Calculated properties

amorphous In-Ga-Zn oxide (In:Ga:Zn = 4:1:1), Zn atom (bonded to 5 O; 3.13 Å from the defect) at an O vacancy holding two H (charge +2; as one H on metal and a hydroxyl; the missing O was bonded to 4 In; nearest metals In at 2.1 Å, In at 2.3 Å, In at 2.5 Å, In at 2.6 Å and Ga at 3.3 Å); DFT (r2SCAN) (remark: such values missed their lab check; a learned potential made the glass); ⁶⁷Zn C_Q: -17.5 MHz; quadrupolar asymmetry: 0.31
bare (110)-oriented RuO2 surface, ordered monolayer of the amine C4H11N (R-NH2 → RNH2*, R = butyl), 2.55 molecules per nm², 1 per cell; r2SCAN+rVV10 on rev-vdW-DF2 geometries (remark: not checked against measurements; r2SCAN+rVV10's magnetism here may be an artefact; without spin, though the layer may be magnetic); energy change per molecule on reaction of the gas with the uncoated surface (negative if energy is released): -2.54 eV
1T-HfSe2 (monolayer, free-standing), defect: Pt adatom; rev-vdW-DF2; favored charge state with the Fermi energy at the gap centre: 0.00 e
initially bare Si(100), with buckled dimers (p(2×2)), then modified (added HBr: 3.4 per nm²), recoil ejection of SiBr from the surface, kick along the outward normal to the group SiBr as a whole, which has 3 Si-Si bonds to the surface and whose Si lies 2.07 Å below the highest atom, 1.18 nm² cell at 0 K; r2SCAN+rVV10 on r2SCAN geometries (remark: the same calculation in r2SCAN missed its lab check on differences between elements' cohesive energies); unrelaxed removal energy of neutral SiBr (all atoms fixed): 6.66 eV